Within HISS, O interstitial in 2:3:1 (In:Ga:Zn) amorphous In-Ga-Zn oxide (at a site where it rests at charge 0 as a peroxide ion, with O bonded to Ga at 1.91 Å, In at 2.13 Å, and O bonded to Zn at 2.05 Å, In at 2.25 Å, In at 2.62 Å) (remark: a learned potential made the glass; not checked against measurements, and a related check on crystals missed; a single hole may be bound too weakly; one site in one model) is found to have an effective electron correlation energy (U) of -0.67 eV.
a Si dangling bond back-bonded to three N atoms near the interface of Si₃N₄ on the polar faces of Al₀.₂₅Ga₀.₇₅N (1.0 Å from the N-face Al₀.₂₅Ga₀.₇₅N (0001̄) interface (interface 2) into the amorphous Si₃N₄) was studied in TASK (remark: one site in one model; the same calculation in HSE06 missed its lab check), where its effective correlation energy U for defect charge q = 0 equals 0.47 eV.
Within DD-PBE0, O_i in a-InGaZnO₄ (at a site where it rests at charge 0 as a peroxide ion, with O bonded to Ga at 1.86 Å, Ga at 2.25 Å, and O bonded to Zn at 1.92 Å) (remark: a learned potential made the glass; not checked against measurements, and a related check on crystals missed; a single hole may be bound too weakly; one site in one model; includes a lasting rearrangement of the glass) is found to have an effective electron correlation energy (U) of -0.12 eV.
Within r2SCAN meta-GGA, a peroxide O-O dimer (self-trapped holes, defect charge +2) in amorphous In-Ga-O (2:1 In:Ga) (residing within a few Å of an O atom with states at the top of the valence band, original first shell: In at 2.06, 2.10 and 2.28 Å) (remark: a learned potential made the glass; not checked against measurements, and a related check on crystals missed; a single hole may be bound too weakly; one site in one model) is found to have an effective electron correlation energy (U) of -0.18 eV.